DFT results

Formula, Space group, System, Functional, Remark, Density of states within about 0.2 eV of the Fermi level [states/eV per atom]
Ag2CuSn, Pmn21, "(100) surface, 4.6 Å film", PBE, -, 0.486
hexagonal B2Re, P6_3/mmc, -, PBE, -, 0.211
Hf2N3Zr2, R3m, -, r2SCAN, -, 0.635
CrHV (010), Cm, film 4.3 angstroms in thickness, PBE, doubtful, 0.948